Simulation summary

compound	system	theory	remark	magnitude of the difference between its faces' vacuum levels [eV]
substrate-free HfO2 film 8 cation layers thick, cut parallel to the (112) plane of the tetragonal P42/nmc crystal	indexed with a = 3.6 Å, b = 3.6 Å, c = 5.2 Å, coverage of 1 NH3 per 36 Å² on each surface	r²SCAN on r²SCAN+rVV10 geometries	not checked against measurements; it may have no barrier to the lower form; sensitive to the arrangement of H; only metastable	0.01